Formula & Symmetry & Case & Functional & Bond length N-S (at the defect) [Å] \\
\hline
monoclinic HfO2 & P21/c & N on O's site next to S on O's site, charge +1, at a 3-fold site of O, C1 symmetry & PBEsol at r2SCAN's lattice & 1.723 \\